Simulation summary

Crystal, Symmetry, System, Functional, Remark, Result
Ti6ZnAs2, P-62m, -, MACE-MPA-0 (machine-learned potential), -, shear modulus (Hill average) 59.66 GPa; Young's modulus (Hill average) 158.6 GPa; elastic constant C11 230.4 GPa; elastic constant C12 138.4 GPa; elastic constant C13 117.7 GPa; elastic constant C33 196.8 GPa
(0001)-oriented TaNi3 surface, #166, film 12.8 angstroms in thickness, DFT (PBEsol), -, calculated band gap 0.00 eV
Ba2Ti2PN3, #74, -, DFT (PBEsol), -, formation energy -1.26 eV/atom
niobium subcarbide (Nb2C), #164, "Ge atom occupying a C lattice site (GeC), 1 of 9 replaced", AM05, doubtful: it includes the strain energy of another functional's geometry, substitution energy 3.85 eV
silver(I) bromide (AgBr), -, "thin film exposing the (110) face, around 14 angstroms thick, outermost silver swapped out for rubidium", HSEsol, -, calculated band gap 1.84 eV
AgCuF6, #149, "neutral O interstitial (O_i), supercell size: 24 atoms", DFT (PBEsol), -, net spin moment of the cell 0.074 μB; largest spin moment on one atom 0.596 μB
tetragonal zircon bismuth orthovanadate, #141, "In atom occupying a Bi lattice site (In_Bi), 1 of 8 replaced", DFT (PBEsol), -, substitution energy 0.17 eV
YPdAl5, #123, "neutral H interstitial (H_i), supercell size: 28 atoms", DFT (r2SCAN), -, density of states within about 0.4 eV of the Fermi level 0.260 states/eV per atom
SnGe5Si2, Pmm2, "neutral Ge vacancy (next to 3 Ge and 1 Si), 32-atom cell, from the pure elements", hybrid DFT (HSE06), doubtful: it includes the strain energy of another functional's geometry, formation energy 3.63 eV
Ti4Rh2Pt2CuAg3Al4, I-42m, -, PET-OMat-S (machine-learned potential), -, formation energy -0.57 eV/atom
CaMgF4, #109, -, PET-OMat-S+D3(BJ) (machine-learned potential), -, elastic Debye temperature 397.7 K
Y4RuCu3, #123, -, PET-OMat-S (machine-learned potential), -, volume 20.6 Å³/atom